Computed values

Q: What does r2SCAN meta-GGA give for the (001) face of tetragonal SnOs2Sc4BaGe [P4/nmm]?
A: The E_surf is 0.22 J m⁻².

Task: estimate the DFT (PBEsol) result for the (001) face of tetragonal zirconium silicon sulfide [P4/nmm].
Answer: E_surf 0.46 J m⁻²

Q: What does r2SCAN meta-GGA give for the (01-12) face of rhombohedral ZnSiB2O6 [R-3]?
A: The E_surf is 1.18 J m⁻².

Q: What does r2SCAN meta-GGA give for the (021) surface of Ho3Pt [Pnma]?
A: The E_surf is 1.16 J m⁻².